Simulation summary

phosphorus substituted for silicon at the (111) twin boundary in MnP-structured NiSi (2.63 solutes per nm² of boundary) was studied in LAK + Landauer transport (remark: the same calculation in r2SCAN missed its lab check on pure metals' clean boundaries; may not be converged), where its solute contribution to the specific grain boundary resistance equals -0.010 fΩ m², its RA product equals 1.61 fΩ m², its 1 − T̄ (T̄ = mean electron transmission probability) equals 49.5 % and its area-normalized Landauer conductance equals 0.3067 ×10¹⁵ S/m².

Within r2SCAN+rVV10//rev-vdW-DF2, the reaction ZrI* + H* → Zr* + HI* on Al-terminated D023-ZrAl3(110) (remark: this method puts whole depositions too far uphill) is found to have a ΔE_r (each adsorbed species calculated separately) of 2.68 eV.

the reactant complex of the gas-phase ligand exchange Al(CH3)2Cl + Al(N(CH3)2)3 → Al(N(CH3)2)(CH3)2 + Al(N(CH3)2)2Cl (2S+1 = 1) was studied in ωB97M-V//ωB97X-D3(BJ) (remark: not checked against measurements), where its H − H(separated reactants) at 298 K equals -149.0 kJ mol⁻¹.

Within hybrid DFT (HSE06), silicon substituted for carbon near the interface of Al2O3 with the (0001) face of 4H-SiC (5.8 Å from interface 2 toward the 4H-SiC bulk, C face (000-1) of 4H-SiC in contact with Al2O3, Si-coordinated site, CN = 4) (remark: one site in one model; one charge is only metastable; this method missed its lab check) is found to have a +2/+1 CTL referenced to the 4H-SiC VBM of -0.24 eV, a depth of the +2/+1 charge transition level below the conduction band edge of 4H-SiC of 3.37 eV, a (+2/+1) charge transition level above the a-Al2O3 VBM of 2.33 eV and an E_CBM(a-Al2O3) − ε(+2/+1) of 3.11 eV.

Within CCSD(T)//ωB97X-D3(BJ), gaseous InMe2(OAc) (name: (acetato)dimethylindium) (remark: not checked against measurements) is found to have an ionization energy without geometry relaxation of 9.71 eV, an adiabatic ionization energy of 8.68 eV, an EA (adiabatic, to the rearranged anion) of 0.24 eV and a vertical detachment energy of the rearranged anion of 1.77 eV.

Within HSE06 on r2SCAN+rVV10 geometries, a free-standing (010) film of 6 cation layers cut from polar orthorhombic (Pca21) ZrO2 (polar axis c, with 1 × (3 O replaced by 2 N) on each face per 27 Å² cell) (remark: not checked against measurements; the bare film is only metastable) is found to have a substitution energy relative to the bare film per 3 O replaced with 2 N, with NH3 as reactant and H2O as product (negative if favourable) of 4.485 eV and an IE shift vs. bare film (from bulk E_v, avg. of both faces) of -1.78 eV.

Within DFT (r2SCAN), an O atom (bonded to 1 In, 2 Ga and 1 Zn; 3.86 Å from the defect) at interstitial H (charge -1; as H on metal; nearest metals In at 1.8 Å, In at 2.3 Å, In at 2.7 Å, In at 3.0 Å and Ga at 3.2 Å) in amorphous InGaZnO_x (In/Ga/Zn molar ratio 3/1/1) (remark: not checked against measurements; a learned potential made the glass; usually not the lowest form at this charge; without the cell's charged background, about 0.2 eV higher per unit of positive charge; with the core hole its sign may differ) is found to have a ΔE_B(O 1s, initial state) with respect to the pristine-film O average of 0.17 eV and an O 1s binding energy shift in the initial-state approximation, relative to the same atom without the defect of -0.05 eV.

Pca2₁ HfO2 with 6.25% La on cation sites, compensated by vacancies on 1.56% of O sites ((111)-oriented film at +3% biaxial strain, single Hf30La2O63 special quasirandom structure) was studied in DFT (PBEsol) (remark: not checked against measurements), where its mean strain-clamped static permittivity, electronic plus ionic equals 30.8, its ε_zz^S (static, z along the film normal) equals 28.7, its average high-frequency dielectric constant ε_∞ equals 5.07, its static dielectric constant along the long a axis at fixed strain equals 23.0, its b-axis static k value at fixed strain equals 31.9 and its clamped static relative permittivity along the polar axis c equals 37.6.

β-Si3N4(0001) with 4.0 HF/nm² adsorbed on a surface initially bearing 6.0 F/nm² and 6.0 NH/nm² (surface area of 1.50 nm² per cell) was studied in rev-vdW-DF2//r2SCAN+rVV10 (remark: a rebuilt layer, which a real surface needn't reach), where its vacuum level shift relative to the unmodified surface, referenced to the electrostatic potential deep in the slab equals -0.31 eV.

the reaction HI* → H* + I* on Si-terminated MnP-type RhSi(011) (axes b < a < c) precovered with 8.8 I per nm² (1.58 nm² cell) was studied in RPBE//rev-vdW-DF2 (remark: the layer rearranges into a higher form than its reference, and a lower one may exist; the barrier may be too high, as the path starts above the reactants' lowest state; the barrier may be too low, as DFT didn't follow the whole path), where its reverse E_a relative to isolated adsorbed products equals 0.60 eV.

Within r2SCAN-D4//ωB97X-D3(BJ), the reactant complex of the gas-phase oxygen transfer Cu(acac) + N2O → CuO(acac) + N2 (singlet; acac: acetylacetonate) (remark: not checked against measurements) is found to have a H − H(separated reactants) at 298 K of -96.5 kJ mol⁻¹.

An N atom (in C10H30N5Ta; bonded to 2 C and Ta, and to Hf of the surface; N-C 1.48 Å, N-Ta 2.70 Å, N-surface Hf 2.25 Å) of reacted Ta(NMe2)5 (split into C8H24N4Ta (on Hf and O) and C2H6N (on Hf)) on bare monoclinic HfO2(001) (coverage 0.95 per nm²) was studied in PBEsol ΔSCF on r2SCAN+rVV10 geometries (remark: its lab check passed, but had no case like this; the surface is metastable, as it has a lower form; includes a rearrangement of the slab; other products may be lower), where its E_B(N 1s) (adsorbate-free surface E_vac = 0, calibrated to one experimental line) equals 403.10 eV.

Pca2₁ ZrO2 with 6.25% Ca on cation sites, compensated by vacancies on 3.12% of O sites ((001)-oriented film at +2% biaxial strain, single Zr30Ca2O62 special quasirandom structure) was studied in r2SCAN+rVV10 (remark: the polar phase is strongly distorted), where its effective coordination number of Ca equals 6.7, its mean bond length around Ca equals 2.386 Å, its effective coordination number of Zr equals 6.4, its mean bond length around Zr equals 2.153 Å, its effective coordination number of O equals 3.3 and its mean bond length around O equals 2.160 Å.

the gas-phase abstraction Ti(CH3CH(CH3)O)4 + OH → Ti(CH3CH(CH3)O)3(CH3C(CH3)O) + H2O was studied in PW6B95-D3(BJ)//ωB97X-D3(BJ) (remark: the same calculation in ωB97M-V missed its lab check on transition metals' reaction enthalpies), where its enthalpy of reaction at 298 K equals -120.0 kJ mol⁻¹.

Within optB88-vdW//rev-vdW-DF2, breakdown of RhH(CO)4* into RhH(CO)3* and CO* on an Rh(111) surface carrying a preadsorbed H layer of 9.9 atoms per nm² (in-plane cell area 1.01 nm²) (remark: the same calculation in rev-vdW-DF2 missed its lab check on clean surfaces' barriers; an adsorbed state may be short-lived; it may split as it lands) is found to have an activation energy from the adsorbed reactant of 0.00 eV.

A Zn atom (bonded to 4 O; 3.77 Å from the defect) at an O vacancy holding one H (charge +1; as H on metal; the missing O was bonded to 4 In; nearest metals In at 2.1 Å, In at 2.2 Å, In at 2.4 Å, In at 2.8 Å and Zn at 3.7 Å) in amorphous In-Zn oxide (In:Zn = 2:1) was studied in HSE06 on r2SCAN geometries (remark: such values missed their lab check; a learned potential made the glass; the structure isn't a minimum in HSE06), where its C_Q(⁶⁷Zn) equals 18.6 MHz.

Within DFT (PBEsol), a random distribution of Ru on the Al sublattice of RuAl (Pm-3m) (6.1 per 100 lattice sites, i.e. 12% of the Al sublattice, ferromagnetic initialization) is found to have a crystallographic density D_x of 8.58 g/cm3 and a (V − V_perfect)/V_perfect at equal number of lattice sites (uncertainty ≥ 0.5 pp) of 0.6 %.

Pd/Cu(111) (single adatom, B step, triangular microfacet) was studied in transition-state theory on r2SCAN+rVV10 (remark: this method missed its lab check on barriers; only a scale, as the barrier is under 3 kT), where its hop frequency per pathway on the terrace at 25 °C equals 3.6e+11 s⁻¹, its hop frequency per pathway on the terrace at 100 °C equals 5e+11 s⁻¹, its hop frequency per pathway on the terrace at 250 °C equals 7.2e+11 s⁻¹ and its hop frequency per pathway on the terrace at 400 °C equals 8.8e+11 s⁻¹.

Within ωB97M-V//r2SCAN+rVV10, the reaction Zr* + 4 F* + H(Me2amd)(g) → Zr vacancy + ZrF3(Me2amd)(g) + HF(g) (Me2amd = N,N'-dimethylacetamidinate) at a top Zr atom (originally bonded to 6 F; already out on the surface, 6.4 Å from its lattice site) on fluorinated (-111) facet of m-ZrO2 carrying 18.0 F per square nanometre (for a reconstructed variant of the surface, lateral cell area 1.33 nm²) (remark: r2SCAN+rVV10 missed its lab check on which materials etch; the surface has many rebuilt forms, and lower ones may exist; the surface is metastable, as it has a lower form) is found to have an overall reaction energy, normalised to the number of atoms removed of 2.80 eV.

Ni(PF3)4 adsorbate on Ni-terminated δ-Ni2Si(100) (lattice axes b < a < c) was studied in optB88-vdW//rev-vdW-DF2 (remark: the same calculation in rev-vdW-DF2 missed its lab check on binding energies; some starts fell apart, so it may be short-lived), where its ΔG of adsorption at 200 °C and a pressure of 10 Pa, harmonic adsorbate model equals 0.54 eV.

gaseous PO2F (name: fluorodioxophosphorus) was studied in binary-encounter-Bethe (BEB) theory on G0W0 levels//ωB97X-D3(BJ) (remark: this method missed its lab check), where its maximum total electron ionization cross section σ_max equals 6.34 Å².

Within r2SCAN-D4//ωB97X-D3(BJ), the gas-phase reaction of Ir(CH2CHCH2)(CO)3 with CH4 giving the oxidative-addition product IrH(CH2CHCH2)(CH3)(CO)3 (remark: the same calculation in ωB97M-V missed its lab check on transition metals' reaction enthalpies) is found to have an enthalpy of reaction at 298 K of 72.7 kJ mol⁻¹.

C on Te's site in ZnTe (F-43m) (charge -2, no free-carrier scattering, 1e20 defects/cm³) was studied in r2SCAN + T-matrix and Boltzmann transport (remark: this method missed its lab check on dopants that give free carriers), where its phonon thermal conductivity at 300 K with the defect's mass mismatch but unchanged force constants equals 14.7 W/mK.

Within r2SCAN+rVV10 on r2SCAN geometries, a single interstitial Ag atom in a-HfSiO4 (q = +1 e, averaged over the simulation cells) (remark: not checked against measurements; a learned potential made the glass) is found to have a barrier for 10 Å migration out of its deepest site of 1.29 eV.